Relaxed structures from a DFT study of interstitial O near the interface of Al2O3 on 4H-SiC(0001)

They can include metastable forms and reference structures, such as a clean host or a free molecule. Learned potentials proposed many of the starting structures, and made any amorphous part.

A periodic cell (Al50C75H4O82Si75, charge -1, net moment 1 μB), relaxed in r2SCAN:
286
Lattice="11.0974 0 0 -0.4268 11.0892 0 0.2194 0.2714 24.2736" pbc="T T T"
C 8.166 0.785 0.116
C 4.26 4.382 0.105
C 5.56 9.633 0.107
C 10.312 3.064 0.227
C 7.298 3.728 0.206
C 6.472 6.639 0.171
C 3.407 7.486 0.203
C 0.43 8.179 0.232
C 8.704 8.906 0.161
C 0.054 0.08 0.282
C 5.159 1.505 0.311
C 2.574 10.454 0.277
C 2.195 2.311 0.374
C 1.282 5.212 0.381
C 9.45 5.964 0.419
Si 4.694 6.135 0.643
Si 6.92 8.419 0.647
Si 6.467 0.255 0.79
Si 8.588 2.509 0.798
Si 8.995 10.666 0.834
Si 0.445 1.825 0.893
Si 5.592 3.26 0.852
Si 7.715 5.437 0.892
Si 1.698 6.991 0.876
Si 3.917 9.179 0.855
Si 0.862 9.878 0.887
Si 3.482 1.053 0.981
Si 2.633 4.029 0.994
Si 9.885 7.682 1.005
Si 10.691 4.727 1.06
C 4.603 6.154 2.495
C 6.973 8.549 2.484
C 6.455 0.305 2.716
C 8.589 2.506 2.73
C 9.036 10.666 2.741
C 3.468 1.034 2.826
C 0.484 1.791 2.785
C 5.591 3.294 2.759
C 2.603 3.995 2.843
C 7.739 5.439 2.76
C 1.718 6.955 2.78
C 3.912 9.159 2.767
C 0.915 9.906 2.779
C 10.709 4.728 2.889
C 9.829 7.694 2.854
Si 5.276 7.845 3.007
Si 7.314 10.168 3.322
Si 1.751 0.541 3.42
Si 9.862 1.292 3.393
Si 6.867 2.042 3.362
Si 3.921 2.78 3.434
Si 8.979 4.227 3.425
Si 5.989 5.121 3.42
Si 3.022 5.744 3.374
Si 8.007 7.207 3.441
Si 2.192 8.666 3.412
Si 10.286 9.412 3.417
Si 4.347 10.882 3.408
Si 0.902 3.498 3.462
Si 0.019 6.479 3.463
O 6.213 6.945 4.022
C 1.754 0.542 5.313
C 9.863 1.283 5.299
C 6.877 2 5.283
C 3.896 2.756 5.325
C 0.91 3.497 5.342
C 9.003 4.229 5.323
C 3.062 5.732 5.297
C 0.068 6.458 5.347
C 2.182 8.68 5.313
C 10.301 9.426 5.314
C 7.302 10.125 5.259
C 4.315 10.893 5.304
C 6.005 4.928 5.35
C 8.21 7.21 5.364
C 5.146 7.959 5.656
Si 6.459 0.273 5.909
Si 3.462 1.037 5.931
Si 0.474 1.77 5.939
Si 8.573 2.507 5.928
Si 5.609 3.228 5.948
Si 2.626 4.001 5.935
Si 10.715 4.73 5.947
Si 7.724 5.474 5.941
Si 1.777 6.948 5.944
Si 0.902 9.908 5.938
Si 9.004 10.641 5.914
Si 4.757 6.183 6
Si 9.89 7.697 5.96
Si 6.907 8.418 5.992
Si 3.857 9.202 5.977
C 6.446 0.276 7.81
C 3.463 1.034 7.824
C 0.479 1.767 7.829
C 8.572 2.506 7.826
C 5.609 3.241 7.843
C 2.619 3.993 7.832
C 10.72 4.727 7.838
C 7.739 5.474 7.835
C 1.77 6.941 7.841
C 9.884 7.702 7.843
C 0.91 9.898 7.832
C 9.006 10.647 7.813
C 4.744 6.189 7.89
C 6.896 8.432 7.883
C 3.875 9.18 7.881
Si 8.14 0.776 8.447
Si 5.178 1.519 8.446
Si 10.282 2.994 8.445
Si 10.72 11.124 8.443
Si 2.191 2.269 8.454
Si 7.312 3.763 8.471
Si 4.327 4.468 8.48
Si 1.335 5.215 8.467
Si 9.444 5.979 8.463
Si 6.466 6.694 8.495
Si 3.468 7.437 8.49
Si 0.486 8.169 8.473
Si 8.595 8.924 8.48
Si 5.601 9.651 8.493
Si 2.601 10.414 8.488
C 5.175 1.535 10.322
C 10.27 2.98 10.333
C 9.46 5.994 10.339
C 10.724 11.111 10.333
C 8.117 0.771 10.351
C 2.196 2.273 10.371
C 7.321 3.785 10.393
C 4.325 4.469 10.375
C 1.333 5.199 10.377
C 6.47 6.688 10.387
C 3.457 7.434 10.392
C 0.491 8.158 10.373
C 8.583 8.932 10.357
C 5.585 9.645 10.405
C 2.603 10.422 10.393
Si 0.473 1.755 10.915
Si 8.552 2.493 10.91
Si 5.621 3.252 10.946
Si 8.997 10.651 10.929
Si 6.404 0.286 11.005
Si 3.484 1.061 10.98
Si 2.62 3.993 10.969
Si 10.696 4.721 10.956
Si 4.763 6.204 10.981
Si 1.753 6.911 10.99
Si 9.865 7.714 10.987
Si 6.878 8.412 11.029
Si 3.874 9.158 10.989
Si 0.902 9.88 10.974
Si 7.794 5.524 11.058
H 0.502 1.707 12.391
O 10.603 4.67 12.542
H 4.721 6.173 12.474
O 6.179 0.349 12.64
O 8.426 2.436 12.575
O 5.607 3.191 12.621
O 9.756 7.888 12.645
O 6.916 8.27 12.63
O 3.743 9.254 12.645
O 0.874 9.689 12.623
O 9.07 10.741 12.565
O 3.626 1.158 12.66
O 2.758 4.011 12.653
O 8.035 5.67 12.697
O 1.824 6.863 12.658
Al 4.241 10.836 13.496
Al 4.002 2.909 13.581
Al 8.131 7.427 13.58
Al 9.338 4.15 13.655
Al 2.001 8.496 13.695
Al 10.167 9.45 13.707
Al 9.56 1.071 13.756
Al 6.902 2.368 13.767
Al 2.544 5.443 13.934
O 10.313 2.651 14.134
O 10.482 11.147 14.418
O 7.96 1.04 14.621
O 7.732 3.777 14.611
O 8.699 8.919 14.632
O 2.704 10.168 14.618
O 5.128 1.955 14.656
O 3.93 4.414 14.738
O 2.873 7.106 14.743
O 0.462 8.761 14.793
O 2.031 1.722 14.88
Al 1.095 11.095 14.876
Al 0.693 2.839 15.049
O 1.257 4.583 14.969
O 9.753 5.263 15.05
O 5.147 10.464 15.146
O 7.607 6.831 15.246
Al 7.93 5.15 15.741
Al 6.677 11.19 15.783
Al 0.124 5.519 15.984
Al 3.818 9.627 16.077
Al 8.13 8.394 16.228
Al 4.732 1.397 16.266
Al 4.435 4.42 16.424
Al 2.836 7.181 16.499
O 10.94 2.421 16.622
O 0.973 6.905 16.647
Al 0.361 8.629 16.618
O 0.578 10.704 16.613
O 6.226 4.403 16.765
O 4.526 8.011 16.823
O 6.393 1.393 16.902
O 2.311 8.903 16.863
O 7.355 10.021 16.895
O 3.466 11.135 17.036
O 4.044 2.801 17.139
O 9.685 8.455 17.159
O 8.886 5.094 17.32
O 3.247 5.552 17.275
Al 0.213 0.975 17.55
O 0.334 4.722 17.637
Al 6.834 2.962 17.7
Al 10.023 3.594 17.749
O 7.275 7.453 17.713
Al 1.902 10.47 17.856
O 8.514 2.654 18.09
Al 5.615 7.788 18.211
O 1.829 1.136 18.356
Al 1.863 5.191 18.413
Al 8.65 6.517 18.36
O 9.617 11.248 18.498
Al 3.265 2.144 18.581
O 0.569 9.079 18.587
Al 7.105 10.326 18.677
O 5.518 9.503 18.864
Al 9.887 9.12 18.982
O 10.625 2.623 19.216
O 2.365 3.582 19.204
O 4.597 1.208 19.444
Al 9.134 1.477 19.395
O 6.147 3.472 19.358
O 9.828 7.264 19.434
O 2.646 10.052 19.375
O 7.358 0.824 19.545
O 5.343 6.469 19.512
O 8.153 9.288 19.587
Al 4.28 10.492 19.64
O 1.667 6.448 19.682
O 8.127 5.536 19.756
Al 1.749 8.426 19.818
Al 6.468 5.132 19.935
Al 0.999 2.844 20.105
Al 5.9 2.055 20.452
O 3.372 8.151 20.545
O 10.191 9.786 20.818
Al 9.427 6.295 20.925
O 1.509 1.366 21.01
Al 4.394 6.908 21.061
O 9.609 1.199 21.199
O 0.663 4.177 21.187
Al 1.5 5.801 21.429
Al 8.553 9.206 21.375
O 4.506 10.346 21.398
Al 11.143 0.278 21.483
O 1.334 9.075 21.509
O 4.389 2.536 21.581
O 3.405 5.463 21.575
O 11.023 6.827 21.743
O 8.289 7.424 21.708
O 7.184 2.344 21.784
O 6.446 5.155 21.762
O 5.712 7.893 21.83
O 7.295 10.366 21.946
O 9.239 4.694 22.009
Al 3.01 9.348 21.996
Al 2.947 1.424 22.125
Al 8.254 0.959 22.38
Al 5.759 9.624 22.433
Al 7.641 3.963 22.522
Al 6.881 6.797 22.534
Al 3.905 4.035 22.588
Al 0.05 8.454 22.59
Al 10.832 4.199 22.743
O 9.47 9.188 23.04
O 2.75 10.943 23.017
O 0.426 0.417 23.13
O 3.445 8.016 23.052
O 2.568 2.799 23.165
O 1.23 5.247 23.22
H 5.347 1.78 23.491
H 9.73 6.289 23.606

A periodic cell (Al50C75H4O82Si75, charge -1, net moment 1 μB), relaxed in r2SCAN:
286
Lattice="11.0974 0 0 -0.4268 11.0892 0 0.2194 0.2714 24.2736" pbc="T T T"
C 8.218 0.802 0.114
C 10.356 3.099 0.209
C 7.321 3.731 0.223
C 4.292 4.432 0.164
C 6.512 6.647 0.225
C 0.451 8.188 0.196
C 5.672 9.626 0.178
C 0.06 0.106 0.3
C 5.19 1.498 0.303
C 3.465 7.516 0.277
C 8.713 8.9 0.278
C 2.238 2.318 0.353
C 1.318 5.243 0.399
C 9.472 5.966 0.446
C 2.641 10.38 0.538
Si 6.535 0.279 0.786
Si 8.64 2.522 0.781
Si 5.611 3.254 0.833
Si 4.759 6.181 0.751
Si 6.947 8.389 0.795
Si 0.482 1.845 0.879
Si 7.742 5.431 0.908
Si 1.722 7.021 0.872
Si 4.015 9.199 0.874
Si 0.888 9.881 0.858
Si 9.019 10.682 0.875
Si 3.501 1.029 0.952
Si 2.655 4.04 0.997
Si 9.94 7.684 1.004
Si 10.727 4.73 1.062
C 6.569 0.375 2.706
C 8.636 2.534 2.726
C 5.608 3.266 2.75
C 4.744 6.238 2.704
C 7.035 8.418 2.711
C 4.344 9.309 2.686
C 3.491 1.043 2.825
C 0.516 1.791 2.787
C 7.739 5.455 2.801
C 1.695 6.918 2.787
C 0.806 9.912 2.784
C 9.007 10.675 2.773
C 2.63 4.026 2.853
C 10.715 4.706 2.895
C 9.909 7.678 2.866
Si 5.366 7.916 3.343
Si 1.765 0.52 3.428
Si 9.884 1.302 3.4
Si 6.939 2.063 3.361
Si 3.914 2.779 3.435
Si 9.002 4.219 3.441
Si 6.015 4.988 3.388
Si 3.046 5.773 3.432
Si 8.207 7.174 3.419
Si 10.228 9.441 3.438
Si 7.328 10.172 3.383
Si 4.485 11.014 3.379
Si 0.923 3.493 3.47
Si 0.034 6.412 3.48
Si 1.787 8.574 3.585
O 3.308 9.031 3.584
C 1.741 0.521 5.326
C 9.858 1.289 5.308
C 6.874 2.022 5.28
C 3.888 2.765 5.325
C 8.988 4.223 5.333
C 6.003 4.983 5.293
C 3.019 5.74 5.331
C 8.142 7.191 5.315
C 5.176 7.931 5.254
C 10.238 9.426 5.333
C 7.283 10.153 5.289
C 4.322 10.903 5.274
C 0.902 3.491 5.351
C 0.015 6.426 5.362
C 1.991 8.62 5.456
Si 3.818 9.149 5.821
Si 6.437 0.293 5.92
Si 3.458 1.026 5.92
Si 0.469 1.763 5.949
Si 8.564 2.506 5.941
Si 5.6 3.257 5.924
Si 2.609 3.999 5.95
Si 7.71 5.469 5.935
Si 4.736 6.224 5.926
Si 6.857 8.43 5.929
Si 8.975 10.658 5.937
Si 10.694 4.707 5.967
Si 1.698 6.908 6.022
Si 9.838 7.688 5.952
Si 0.824 9.91 6.008
C 6.426 0.288 7.808
C 3.45 1.029 7.81
C 0.463 1.764 7.838
C 8.555 2.506 7.834
C 5.596 3.26 7.817
C 2.602 3.989 7.84
C 7.717 5.475 7.822
C 4.733 6.215 7.822
C 9.845 7.694 7.83
C 6.854 8.427 7.819
C 3.858 9.159 7.781
C 8.983 10.654 7.826
C 10.698 4.716 7.851
C 1.729 6.914 7.888
C 0.866 9.907 7.875
Si 5.158 1.53 8.431
Si 5.562 9.649 8.448
Si 8.117 0.778 8.455
Si 2.179 2.259 8.456
Si 10.265 2.986 8.458
Si 7.294 3.766 8.471
Si 4.313 4.487 8.451
Si 1.31 5.196 8.496
Si 9.421 5.973 8.464
Si 6.441 6.701 8.466
Si 3.446 7.443 8.457
Si 0.451 8.165 8.486
Si 8.556 8.925 8.458
Si 2.593 10.396 8.45
Si 10.693 11.132 8.474
C 5.159 1.542 10.304
C 10.253 2.975 10.34
C 9.438 5.99 10.337
C 8.555 8.929 10.337
C 8.1 0.772 10.351
C 2.184 2.265 10.368
C 7.303 3.787 10.392
C 4.312 4.478 10.35
C 1.31 5.185 10.396
C 6.447 6.696 10.356
C 3.439 7.434 10.362
C 0.463 8.153 10.377
C 5.564 9.646 10.367
C 2.595 10.409 10.36
C 10.703 11.114 10.354
Si 0.461 1.756 10.928
Si 8.536 2.492 10.915
Si 5.601 3.254 10.944
Si 8.975 10.647 10.935
Si 6.386 0.286 10.984
Si 3.473 1.048 10.963
Si 2.61 3.986 10.965
Si 10.669 4.715 10.965
Si 4.745 6.211 10.959
Si 1.737 6.907 10.983
Si 9.838 7.712 10.983
Si 6.852 8.417 11.01
Si 3.861 9.155 10.966
Si 0.893 9.878 10.967
Si 7.765 5.534 11.053
H 0.501 1.723 12.402
O 10.555 4.659 12.547
H 4.708 6.182 12.452
O 6.176 0.348 12.619
O 3.615 1.128 12.639
O 8.419 2.427 12.576
O 5.58 3.167 12.617
O 2.762 3.997 12.644
O 1.831 6.861 12.648
O 9.733 7.89 12.637
O 6.891 8.289 12.611
O 3.745 9.244 12.621
O 0.891 9.695 12.614
O 9.052 10.724 12.569
O 7.975 5.706 12.684
Al 4.257 10.82 13.501
Al 3.969 2.859 13.584
Al 8.093 7.43 13.576
Al 9.333 4.1 13.678
Al 2.032 8.489 13.677
Al 10.165 9.426 13.71
Al 9.554 1.04 13.771
Al 6.885 2.332 13.755
Al 2.566 5.426 13.93
O 10.312 2.618 14.149
O 10.487 11.123 14.416
O 7.95 1.016 14.62
O 5.099 1.89 14.644
O 7.712 3.759 14.588
O 8.692 8.905 14.632
O 2.729 10.147 14.606
O 3.925 4.369 14.739
O 2.919 7.094 14.721
O 2.042 1.708 14.838
O 0.484 8.745 14.769
Al 1.115 11.068 14.842
O 1.258 4.574 14.938
Al 0.707 2.828 15.044
O 9.742 5.235 15.053
O 5.191 10.396 15.12
O 7.593 6.824 15.252
Al 7.892 5.129 15.727
Al 6.682 11.164 15.802
Al 0.131 5.52 15.952
Al 3.86 9.604 16.071
Al 8.144 8.385 16.239
Al 4.719 1.395 16.285
Al 4.434 4.393 16.426
Al 2.876 7.168 16.48
O 10.992 2.426 16.63
O 1.01 6.895 16.601
Al 0.408 8.622 16.597
O 0.617 10.665 16.586
O 6.222 4.377 16.74
O 4.563 8.003 16.842
O 6.38 1.371 16.887
O 2.348 8.882 16.866
O 7.39 10.015 16.923
O 3.492 11.104 17.011
O 9.726 8.444 17.125
O 4.046 2.786 17.174
O 3.263 5.543 17.246
O 8.837 5.056 17.301
Al 0.258 0.947 17.5
O 0.313 4.75 17.604
Al 6.84 2.932 17.68
Al 10.002 3.598 17.712
O 7.306 7.467 17.746
Al 1.947 10.483 17.841
O 8.519 2.598 17.979
Al 5.637 7.794 18.246
O 1.857 1.126 18.306
Al 1.862 5.21 18.369
Al 8.601 6.424 18.369
O 10.106 0.232 18.492
Al 3.255 2.142 18.637
O 0.596 9.008 18.582
Al 7.175 10.327 18.721
Al 9.944 8.937 18.93
O 5.595 9.5 18.922
O 2.329 3.614 19.165
O 10.509 2.808 19.267
O 6.158 3.426 19.339
Al 9.164 1.506 19.372
O 9.819 7.161 19.401
O 2.593 10.078 19.403
O 7.388 0.837 19.537
O 4.57 1.138 19.508
O 5.386 6.434 19.506
O 1.745 6.488 19.619
O 8.33 9.359 19.634
Al 1.884 8.363 19.734
O 8.104 5.456 19.763
Al 4.27 10.351 19.773
Al 6.446 5.069 19.964
Al 0.899 3.056 20.094
Al 5.916 2.006 20.443
O 3.615 8.282 20.368
Al 9.372 6.222 20.923
O 1.369 1.613 20.957
Al 4.458 6.957 21.026
O 9.64 1.11 21.132
O 10.416 9.665 21.081
O 0.672 4.387 21.17
Al 8.618 9.202 21.441
Al 11.257 0.331 21.504
O 4.393 2.651 21.52
Al 1.483 6.05 21.451
O 1.53 8.368 21.527
O 4.567 10.363 21.531
O 3.425 5.595 21.612
O 8.266 7.405 21.664
O 7.203 2.302 21.794
O 6.443 5.124 21.795
O 10.854 6.746 21.807
Al 2.905 1.514 21.925
O 5.759 7.874 21.858
O 9.208 4.648 22.02
Al 2.969 9.384 22.023
O 7.335 10.342 21.966
O 2.186 10.936 22.245
Al 8.337 0.928 22.363
Al 7.638 3.915 22.531
Al -0.002 8.445 22.506
Al 5.803 9.587 22.503
Al 3.908 4.121 22.584
Al 6.903 6.775 22.564
Al 10.857 4.329 22.728
O 3.614 8.166 23.135
O 9.39 9.081 23.149
O 11.179 0.513 23.178
O 2.628 2.809 23.153
O 1.279 5.328 23.237
H 5.366 1.762 23.482
H 9.734 6.301 23.632

A periodic cell (Al50C75H4O82Si75), relaxed in r2SCAN:
286
Lattice="11.0974 0 0 -0.4268 11.0892 0 0.2194 0.2714 24.2736" pbc="T T T"
C 8.174 0.808 0.114
C 10.317 3.089 0.222
C 7.303 3.755 0.217
C 4.273 4.455 0.187
C 6.477 6.666 0.221
C 0.44 8.207 0.21
C 8.691 8.924 0.22
C 5.583 9.643 0.152
C 0.056 0.101 0.275
C 5.166 1.532 0.31
C 3.423 7.526 0.273
C 2.579 10.492 0.25
C 2.204 2.348 0.365
C 1.284 5.243 0.38
C 9.449 5.984 0.431
Si 6.911 8.421 0.739
Si 6.478 0.278 0.79
Si 8.598 2.53 0.791
Si 5.597 3.283 0.849
Si 4.733 6.209 0.78
Si 9.002 10.693 0.836
Si 0.451 1.848 0.877
Si 7.718 5.457 0.908
Si 1.704 7.019 0.876
Si 3.909 9.234 0.861
Si 0.869 9.906 0.87
Si 3.479 1.085 0.966
Si 2.627 4.062 1.004
Si 9.911 7.705 0.981
Si 10.697 4.746 1.056
C 6.956 8.479 2.635
C 6.465 0.314 2.715
C 8.592 2.532 2.726
C 3.872 9.252 2.719
C 9.035 10.684 2.735
C 3.456 1.079 2.809
C 0.485 1.811 2.77
C 5.589 3.287 2.758
C 2.607 4.032 2.845
C 7.718 5.482 2.8
C 4.736 6.275 2.754
C 1.753 6.97 2.789
C 9.883 7.713 2.835
C 0.912 9.933 2.761
C 10.709 4.747 2.887
Si 5.235 8.064 3.245
Si 1.747 0.564 3.411
Si 9.866 1.312 3.389
Si 6.884 2.042 3.363
Si 3.895 2.799 3.437
Si 8.986 4.244 3.437
Si 6.001 5.016 3.405
Si 8.159 7.219 3.394
Si 2.191 8.703 3.399
Si 10.301 9.448 3.408
Si 7.333 10.189 3.352
Si 4.329 10.946 3.399
Si 0.897 3.51 3.463
Si 3.039 5.752 3.452
Si 0.058 6.484 3.464
C 5.342 8.361 5.094
C 1.743 0.552 5.303
C 9.857 1.297 5.291
C 6.882 2.025 5.274
C 3.873 2.78 5.325
C 0.85 3.46 5.338
C 8.988 4.247 5.324
C 6.006 4.958 5.311
C 2.921 5.583 5.343
C 0.055 6.465 5.339
C 8.165 7.205 5.293
C 2.201 8.697 5.289
C 10.297 9.433 5.299
C 7.346 10.202 5.258
C 4.298 11.005 5.287
O 4.454 7.37 5.576
Si 6.455 0.306 5.904
Si 3.443 1.07 5.931
Si 0.449 1.754 5.941
Si 8.573 2.519 5.93
Si 5.602 3.219 5.933
Si 7.714 5.486 5.937
Si 1.77 6.946 5.947
Si 9.873 7.7 5.928
Si 6.966 8.499 5.919
Si 3.91 9.283 5.889
Si 0.911 9.907 5.923
Si 9.023 10.672 5.914
Si 2.53 3.92 5.963
Si 10.703 4.732 5.95
Si 4.602 5.861 6.079
C 6.446 0.272 7.795
C 3.454 1.023 7.819
C 0.465 1.747 7.828
C 8.566 2.501 7.821
C 5.602 3.229 7.826
C 10.711 4.717 7.834
C 7.731 5.464 7.815
C 1.76 6.928 7.831
C 9.863 7.689 7.807
C 6.866 8.404 7.804
C 3.904 9.152 7.793
C 0.909 9.883 7.813
C 9.002 10.637 7.803
C 2.593 3.951 7.853
C 4.728 6.113 7.904
Si 8.137 0.768 8.442
Si 5.172 1.502 8.437
Si 10.277 2.981 8.447
Si 3.466 7.419 8.449
Si 8.575 8.908 8.446
Si 2.614 10.384 8.448
Si 10.717 11.105 8.441
Si 2.172 2.235 8.475
Si 7.304 3.752 8.468
Si 4.303 4.413 8.517
Si 1.325 5.199 8.471
Si 9.436 5.969 8.452
Si 6.451 6.669 8.464
Si 0.475 8.157 8.453
Si 5.597 9.639 8.454
C 8.113 0.761 10.339
C 5.171 1.521 10.31
C 10.264 2.967 10.33
C 9.45 5.982 10.324
C 0.479 8.14 10.35
C 8.567 8.916 10.323
C 10.72 11.09 10.325
C 2.184 2.246 10.383
C 7.311 3.774 10.386
C 4.312 4.44 10.392
C 1.325 5.182 10.377
C 6.458 6.678 10.354
C 3.453 7.42 10.354
C 5.582 9.628 10.364
C 2.608 10.395 10.357
Si 0.46 1.733 10.919
Si 8.546 2.482 10.909
Si 8.989 10.634 10.917
Si 6.401 0.265 10.987
Si 3.483 1.034 10.972
Si 5.616 3.231 10.954
Si 2.605 3.969 10.982
Si 10.686 4.71 10.952
Si 7.782 5.519 11.047
Si 4.754 6.192 10.961
Si 1.749 6.898 10.973
Si 9.854 7.703 10.969
Si 6.867 8.399 11.005
Si 3.874 9.138 10.963
Si 0.903 9.859 10.954
H 0.474 1.683 12.393
O 10.587 4.664 12.537
H 4.719 6.18 12.454
O 6.178 0.308 12.616
O 3.63 1.124 12.649
O 8.426 2.426 12.571
O 5.603 3.166 12.623
O 1.834 6.856 12.639
O 9.746 7.887 12.623
O 6.908 8.269 12.604
O 3.747 9.229 12.619
O 0.886 9.67 12.601
O 9.067 10.726 12.552
O 2.746 3.988 12.661
O 8.011 5.681 12.681
Al 4.251 10.803 13.483
Al 3.986 2.876 13.591
Al 8.118 7.428 13.568
Al 9.564 1.056 13.748
Al 9.348 4.13 13.667
Al 2.008 8.481 13.68
Al 10.173 9.437 13.695
Al 6.904 2.367 13.774
Al 2.551 5.427 13.937
O 10.318 2.636 14.139
O 10.497 11.136 14.398
O 7.961 1.03 14.612
O 7.737 3.775 14.605
O 8.701 8.915 14.621
O 2.716 10.152 14.602
O 5.135 1.938 14.655
O 3.932 4.396 14.738
O 2.878 7.092 14.734
O 0.468 8.748 14.778
O 2.049 1.721 14.858
Al 1.111 11.089 14.862
Al 0.703 2.83 15.049
O 1.259 4.575 14.967
O 9.757 5.252 15.055
O 5.163 10.439 15.133
O 7.613 6.83 15.243
Al 7.932 5.148 15.739
Al 6.682 11.179 15.779
Al 0.132 5.516 15.983
Al 3.83 9.62 16.069
Al 8.146 8.393 16.224
Al 4.74 1.395 16.27
Al 4.442 4.414 16.422
Al 2.845 7.176 16.492
O 10.964 2.411 16.629
O 0.982 6.902 16.646
Al 0.375 8.628 16.605
O 0.596 10.699 16.602
O 6.233 4.397 16.759
O 4.535 8.009 16.825
O 6.402 1.385 16.902
O 2.317 8.897 16.852
O 7.37 10.021 16.901
O 3.479 11.128 17.026
O 4.054 2.796 17.147
O 9.704 8.467 17.153
O 8.883 5.082 17.324
O 3.256 5.55 17.271
Al 0.236 0.961 17.549
O 0.338 4.723 17.639
Al 6.849 2.958 17.692
Al 10.034 3.588 17.747
O 7.291 7.456 17.718
Al 1.922 10.462 17.851
O 8.529 2.636 18.075
Al 5.629 7.791 18.207
O 1.847 1.123 18.362
Al 1.87 5.199 18.409
Al 8.65 6.499 18.364
O 9.656 11.242 18.528
Al 3.271 2.144 18.589
O 0.584 9.087 18.604
Al 7.119 10.327 18.681
O 5.538 9.499 18.88
Al 9.903 9.102 18.979
O 10.625 2.64 19.23
O 2.371 3.587 19.204
Al 9.149 1.478 19.392
O 6.166 3.475 19.356
O 9.828 7.26 19.429
O 2.685 10.03 19.357
O 4.597 1.21 19.476
O 5.358 6.473 19.516
O 7.368 0.827 19.551
O 8.181 9.309 19.604
O 1.69 6.46 19.682
Al 4.305 10.49 19.663
O 8.135 5.532 19.771
Al 1.781 8.437 19.825
Al 6.476 5.131 19.943
Al 1.002 2.867 20.109
Al 5.919 2.066 20.455
O 3.388 8.153 20.589
Al 9.433 6.304 20.928
O 10.213 9.737 20.902
O 1.52 1.393 21.02
Al 4.425 6.912 21.06
O 9.621 1.185 21.192
O 0.673 4.205 21.188
Al 1.509 5.831 21.429
Al 8.537 9.205 21.395
O 4.524 10.347 21.425
Al 11.161 0.283 21.473
O 1.368 9.095 21.516
O 4.427 2.584 21.601
O 3.422 5.491 21.601
O 11.024 6.855 21.739
O 8.289 7.419 21.724
O 7.206 2.357 21.79
O 6.443 5.161 21.783
O 5.732 7.899 21.848
O 9.247 4.709 22.021
Al 3.031 9.351 22.026
O 7.291 10.377 21.96
Al 2.978 1.473 22.11
Al 8.269 0.964 22.374
Al 7.656 3.973 22.523
Al 0.019 8.518 22.54
Al 5.769 9.623 22.465
Al 3.943 4.091 22.62
Al 6.883 6.802 22.567
Al 10.843 4.222 22.738
O 2.748 10.988 23.002
O 0.404 0.405 23.125
O 3.511 8.047 23.112
O 9.414 9.184 23.088
O 2.6 2.849 23.164
O 1.228 5.276 23.223
H 5.363 1.803 23.489
H 9.711 6.295 23.617
